Calculated properties

Crystal  Symmetry  Case  Functional  Result
YZr3N4  Pm-3m  (100) surface  r²SCAN  r²SCAN adsorption energy of H -0.58 eV
rhombohedral Lu6WO12(21-31)  R-3  -  r²SCAN  surface energy per unit area 1.13 J/m^2
cubic Rh2Pd6ZnIn7(111)  Fd-3m  -  r2SCAN+rVV10  surface energy per unit area 1.46 J/m^2
OsIr  R-3m  -  r²SCAN  cell volume per atom 14.1 Å3/atom